Calculated properties

Fe$_6$PtPdNi$_4$ (P4mm) | PET-OMat-S (machine-learned potential) | E$_{form}$: -0.06 eV/atom